Calculated properties

- H diffusion along the coincidence interface of Mo(110) with bcc Ta(110), 9:8 interface supercell, azimuthal rotation 19.5°, misfit strain of 1.1% and 1.1% taken up by Ta: PBEsol (remark: the same calculation in r2SCAN missed its lab check; an idealized interface; the defect probably lies lower away from the interface; an atom of the conductor has entered the other material) H_i migration barrier, [-111] direction 0.30 eV, H_i migration barrier, [1-12] direction 0.30 eV
- gas-phase ligand exchange Ni(CH2CHCH2)Cp + Al(N(CH3)2)3 → Ni(N(CH3)2)Cp + Al(CH2CHCH2)(N(CH3)2)2: collision-limit rate theory on ωB97M-V//ωB97X-D3(BJ) (remark: not checked against measurements; no saddle was found, and the real rate may be far lower; one step's saddle wasn't found in DFT; needs a change of spin, so may be far slower) log10 of an upper bound on the reaction probability per collision (100 °C, singlet path, high-pressure limit) -13.4, log10 of an upper bound on the reaction probability per collision (200 °C, singlet path, high-pressure limit) -10.1, log10 of an upper bound on the reaction probability per collision (300 °C, singlet path, high-pressure limit) -7.9, log10 of an upper bound on the reaction probability per collision (400 °C, singlet path, high-pressure limit) -6.4
- surface reaction H2O_ads → OH_ads + H_ads on Ru(0001) with 2.9 × 10¹⁴ cm⁻² of preadsorbed CH2CHCH2, lateral cell area: 1.02 nm²: r2SCAN+rVV10//rev-vdW-DF2 (remark: the same calculation in rev-vdW-DF2 missed its lab check on clean surfaces' barriers) E_a from the adsorbed reactant 0.62 eV, reverse reaction barrier with respect to separately adsorbed products 1.34 eV
- aqueous reaction S(O)2(OH)(OOH) + H16OSi10 (SMILES O[Si]12[SiH2][SiH]3[SiH2][SiH]([SiH2][SiH]([SiH2]3)[SiH2]1)[SiH2]2) → H2SO4 + H16O2Si10 (SMILES O[Si]12O[SiH2][SiH]3[SiH2][SiH]([SiH2][SiH]([SiH2]3)[SiH2]1)[SiH2]2), 1 M undissociated species in pure water, implicit solvent only: LC-ωPBE-D3(BJ)/SMD//B3LYP-D4 (remark: checked against only a few measurements) reaction free energy at 25 °C -513.8 kJ/mol
- aqueous [Ti(C2O4)(H2O)4]⁺ ion, octahedral, doublet, ligand bound by 2 carboxyl O; ligand, in any protonation state: oxalate: B3LYP-D4/C-PCM with no outer waters bond distance from titanium to the nearest carboxyl oxygen of the ligand 1.983 Å, d_max(Ti–O_carboxyl) 2.028 Å, length of the shortest Ti–OH₂ bond 2.075 Å, maximum Ti–O(water) bond length 2.105 Å
- amorphous In-Ga-Zn-O (In:Ga:Zn = 2:1:2), In atom (bonded to 6 O; to 5 O without the defect; 3.57 Å from the defect) at an O vacancy holding two H (charge 0; as two H on metals; the missing O was bonded to 1 In, 1 Ga and 1 Zn; nearest metals Ga at 1.7 Å, Zn at 2.1 Å, In at 2.2 Å, Zn at 3.4 Å and Ga at 3.5 Å): r2SCAN (remark: not checked against measurements; a learned potential made the glass; with the core hole its sign may differ) In 1s binding energy shift in the initial-state approximation, relative to the In mean in the pristine film 0.41 eV, initial-state chemical shift of the In 1s XPS binding energy from the same atom's defect-free value -0.16 eV
- 3C-SiC, nearest-neighbor B_Si–B_Si pair, 3C polytype, charge -1, spin 1/2, about Cs symmetry, nucleus: B with 3 C at 1.65 to 1.66 Å, part of the defect, 2.48 Å from the atom with the most spin: r2SCAN on HSE06 geometries boron-11 quadrupole coupling constant (QCC) 3.73 MHz, Voronoi atomic spin population ρ 0.047 electrons
- BN in F-43m, B_N center, charge +3, spin 1/2, about C1 symmetry, nucleus: B with 4 N at 1.54 to 1.55 Å, 3.53 Å from the atom with the most spin: HSE06 (remark: this charge is never the stable one) boron-11 quadrupole coupling constant (QCC) 0.65 MHz, electric field gradient asymmetry parameter 0.14, Voronoi atomic spin population ρ 0.029 electrons, s contribution to the site's PAW-sphere spin magnetisation 0.004 electrons, net p-electron spin within the atom's projector augmented-wave sphere 0.022 electrons